NH₃ adsorption complex on hydroxylated α-Al₂O₃(0001) (5.1 terminal OH/nm², 5.1 bridging OH/nm²), coverage 0.73 per nm², intact; ωB97M-V//r²SCAN+rVV10 (remark: not checked against measurements; at best metastable, as a reacted form is lower in r2SCAN+rVV10; a bond of the surface opens); adsorption energy, defined as E(adsorbate/surface) − E(surface) − E(free adsorbate) -1.11 eV
BCl₃ adsorbed on a freestanding MoS₂ monolayer with one S vacancy per 16 top-layer S sites, coverage 0.72 per nm², intact; r²SCAN+rVV10 (remark: not checked against measurements); adsorption energy, defined as E(adsorbate/surface) − E(surface) − E(free adsorbate) -0.40 eV
benzotriazole adsorbed on amorphous SiO2 with 4.1 Si-CH3 per nm², coverage 0.69 per nm², intact; r²SCAN+rVV10 (remark: not checked against measurements; one small patch, and a learned potential made the glass); adsorption energy, defined as E(adsorbate/surface) − E(surface) − E(free adsorbate) -0.88 eV
BuSH adsorbed on bare monoclinic WO3(001), coverage 0.92 per nm², intact; RPBE-D3//r²SCAN+rVV10 (remark: not checked against measurements); adsorption energy, defined as E(adsorbate/surface) − E(surface) − E(free adsorbate) -1.10 eV
CH3CH2CH3 adsorbed on Mo(110); r²SCAN+rVV10//rev-vdW-DF2 (remark: the same calculation in rev-vdW-DF2 missed its lab check); energy of adsorption (negative = exothermic) -0.46 eV; formation energy relative to CH₄(g) and H₂(g) 1.05 eV
atomic Cl adsorbed on Si-terminated CoSi2(111) precovered with 8.1 Cl per nm², 1.12 nm² cell; rev-vdW-DF2 (remark: this method missed its lab check on clean surfaces; the surface itself rearranges); energy of adsorption (negative = exothermic) -1.74 eV; E_ads − E_ads(clean surface), positive if weaker 1.49 eV
OH adsorbed on the clean β-Si₃N₄(0001) surface, coverage 0.67 per nm², intact; HSE06-D3//r²SCAN+rVV10 (remark: not checked against measurements; the surface is metastable, as it has a lower form); adsorption energy, defined as E(adsorbate/surface) − E(surface) − E(free adsorbate) -4.30 eV
ZnEt2 adsorbed on fluorinated bixbyite In2O3(111), with 10.1 F per nm², coverage 0.56 per nm², intact; rev-vdW-DF2//r²SCAN+rVV10 (remark: not checked against measurements; the gap nearly closes, so it's sensitive to the cell and method; one of several forms of this termination; at best metastable, as a reacted form is lower in r2SCAN+rVV10); adsorption energy, defined as E(adsorbate/surface) − E(surface) − E(free adsorbate) -1.42 eV
Hf(NEtMe)4 adsorbed on bare Ru(0001), coverage 0.63 per nm², intact; vdW-DF2 (remark: the same calculation in r2SCAN+rVV10 missed its lab check); adsorption energy, defined as E(adsorbate/surface) − E(surface) − E(free adsorbate) -1.63 eV
CH₄ on the 2×1 reconstructed Ge(100) surface terminated by one H per dimer atom, coverage 0.78 per nm², intact; HSE06-D3//r²SCAN+rVV10 (remark: not checked against measurements); adsorption energy, defined as E(adsorbate/surface) − E(surface) − E(free adsorbate) -0.18 eV
CHCF/Ir(111); rev-vdW-DF2 (remark: this method missed its lab check); energy of adsorption (negative = exothermic) -3.73 eV; formation energy relative to CH₄(g), HF(g) and H₂(g) 2.20 eV
acetic acid adsorbed on bare Cu2O(111), coverage 0.81 per nm², intact; RPBE-D3//r²SCAN+rVV10; adsorption energy, defined as E(adsorbate/surface) − E(surface) − E(free adsorbate) -1.35 eV